DFT results

PET-OMat-S (machine-learned potential) predicts that a neutral Hf monovacancy in HfZrO4 (hafnium zirconate) (space group I41/a, no. 88) (relative to the pure elements, supercell of 24 atoms) has a defect formation energy of 16.3 eV.
PBE+D3 predicts that the (110) face of rock-salt zinc(II) oxide (t_film = 13.8 Å) has a work function of 5.2 eV. As measured, ZnO (phase not stated) has a work function of 4.4 eV (powder, before Cs deposition).
PBEsol gives the (001) face of MnP-type platinum monosilicide (t_film = 14.8 Å) a surface energy of 1.7 J/m2.
vdW-DF2 predicts that Se substituting for Br in VBrCl (space group Cm) (1 in 12) has a net spin moment of the cell of 0.991 μB and a largest spin moment on one atom of 2.754 μB.